DFT results

Q: What does r²SCAN+rVV10 give for a C atom (bonded to 2 H and 2 C) of intact adsorbed (2,4-dimethylpentadienyl)(ethylcyclopentadienyl)ruthenium on dried a-SiO$_2$ with strained, exposed Si atoms and 1.4 free OH groups per nm² (θ = 0.69 nm⁻²) (remark: one small patch, and a learned potential made the glass; the surface is metastable, as it has a lower form)?
A: The distance from C to its nearest bonded H neighbour is 1.09 Å, the distance from C to its farthest bonded H neighbor is 1.10 Å, the length of the shortest carbon–carbon bond is 1.50 Å, the length of the longest carbon–carbon bond is 1.52 Å and the vertical position with respect to the top non-H surface atom prior to adsorption is 4.1 Å.